DFT results

At the LAK + Landauer transport level, Cu at the Σ11 STGB (boundary plane (113), tilt axis [1-10]) in fcc Ir (on Ir sites, solute coverage 2.72 atoms/nm²) (remark: the same calculation in r2SCAN missed its lab check on pure metals' clean boundaries; may not be converged) shows an additional specific resistance due to the solute of 0.15 fΩ m², a RA product of 0.448 fΩ m², a 1 − T̄ (T̄ = mean electron transmission probability) of 47.3 % and a G/A (Landauer) of 1.056 ×10¹⁵ S/m².

At the scalar-relativistic r2SCAN level, a two-atom system of uncharged Ca and Br in free space (for the lowest-energy unrestricted determinant found) shows a net unpaired electron count at an internuclear distance of 0.25 Å of 1, a net unpaired electron count at an internuclear distance of 0.3 Å of 1, a net unpaired electron count at an internuclear distance of 0.35 Å of 1, a net unpaired electron count at an internuclear distance of 0.4 Å of 1, a net unpaired electron count at an internuclear distance of 0.45 Å of 1 and a net unpaired electron count at an internuclear distance of 0.5 Å of 1.

According to GGA-PBEsol, the polar Pca2₁ phase of Hf0.5Zr0.5O2 with 6.25 cat.% Al and compensating vacancies on 1.56% of O sites ((001) film, biaxial strain ε = -2%, one quasi-random cation arrangement in a Hf15Zr15Al2O63 cell) (remark: not checked against measurements) has a lattice constant a of 5.126 Å, a b-axis lattice parameter of 4.914 Å and a unit-cell edge c of 5.109 Å.

According to r²SCAN, Be/Zr co-substituted wurtzite AlN with cation-site fractions of 16.7% Be and 16.7% Zr (fully relaxed, single Al32Be8Zr8N48 SQS, single domain) (remark: the same calculation in r2SCAN+rVV10 missed its lab check) has a piezoelectric coefficient d33 of 13.2 pm/V, a piezoelectric coefficient d31 of -4.9 pm/V, a piezoelectric coefficient d15 of -1.1 pm/V and a d33,f piezo coefficient of a clamped thin film (c-axis direction) of 8.66 pm/V.